hexagonal Ge3Sn3P5N3 in No. 174
functional: PET-MAD-S 1.6 (machine-learned potential)
remark: doubtful: the cell and its end members may not have kept one structure
formation energy referenced to the P-6 phases of Ge3Sn3N8 and Ge3Sn3P8: 283.6 meV/atom